First-principles data

| compound | space group | system | theory | isomer shift at Sn nuclei (CaSnO₃ or SnO₂ standard) [mm/s] | Sn Mössbauer ΔE_Q [mm/s] | V_zz(Sn) [×10²¹ V/m²] | quadrupole asymmetry parameter for tin |
|---|---|---|---|---|---|---|---|
| tetragonal SnAlTi₂ | #119 | 119Sn Mössbauer parameters | r2SCAN | 1.64 | -1.26 | 15.2 | 0.00 |
| Pt4GaSn | P4/mmm | 119Sn Mössbauer spectrum | r2SCAN | 1.38 | 0.78 | -9.45 | 0.00 |
| Ca2RuSn3 | P63/mmc | 119Sn Mössbauer spectrum | r2SCAN | 1.83 | 1.80 | -21.6 | 0.12 |
| tetragonal SnCdNa₂S₄ | #82 | 119Sn Mössbauer parameters | r²SCAN+rVV10 | 1.26 | -0.47 | 5.68 | 0.00 |